DFT results

Within r²SCAN+U, CaFeP2O7 [P-1] is found to have a highest phonon frequency of 1225 cm-1, a highest longitudinal phonon frequency at gamma of 1225 cm-1, a mean phonon frequency of 482 cm-1, a Debye temperature of the mean phonon frequency of 924 K, a widest phonon gap of 172 cm-1 and a zero point energy of 89.6 meV/atom. LaAlSe2 [Pm] was studied in r2SCAN, where its highest phonon frequency equals 346 cm-1, its highest longitudinal phonon frequency at gamma equals 342 cm-1, its mean phonon frequency equals 155 cm-1, its Debye temperature of the mean phonon frequency equals 297 K, its widest phonon gap equals 30 cm-1 and its zero point energy equals 28.8 meV/atom. YMgO(BO3) [Pnma] was studied in r2SCAN, where its highest phonon frequency equals 1376 cm-1, its highest longitudinal phonon frequency at gamma equals 1376 cm-1, its mean phonon frequency equals 465 cm-1, its Debye temperature of the mean phonon frequency equals 893 K, its widest phonon gap equals 254 cm-1 and its zero point energy equals 86.6 meV/atom. LiCrCl4 [Imma] was studied in r²SCAN+U, where its highest phonon frequency equals 398 cm-1, its highest longitudinal phonon frequency at gamma equals 398 cm-1, its mean phonon frequency equals 211 cm-1, its Debye temperature of the mean phonon frequency equals 406 K, its widest phonon gap equals 0 cm-1 and its zero point energy equals 39.3 meV/atom. Within r²SCAN+U, bismuth ferrite [C2/c] is found to have a highest phonon frequency of 646 cm-1, a mean phonon frequency of 297 cm-1, a Debye temperature of the mean phonon frequency of 570 K, a widest phonon gap of 0 cm-1, a zero point energy of 55.3 meV/atom and an isochoric specific heat at 298 K of 0.327 J/(g K). Within r²SCAN+U, MnPt3O6 [Cmmm] is found to have a highest phonon frequency of 752 cm-1, a mean phonon frequency of 385 cm-1, a Debye temperature of the mean phonon frequency of 739 K, a widest phonon gap of 19 cm-1, a zero point energy of 71.7 meV/atom and an isochoric specific heat at 298 K of 0.249 J/(g K). Within r²SCAN+U, Cr2ZrTaO8 [Cmmm] (remark: has imaginary modes; may be too low, without LO-TO splitting) is found to have a highest phonon frequency of 816 cm-1. pentavanadium octasulfide [C2/m] was studied in r2SCAN (remark: may be too low, without LO-TO splitting), where its highest phonon frequency equals 437 cm-1.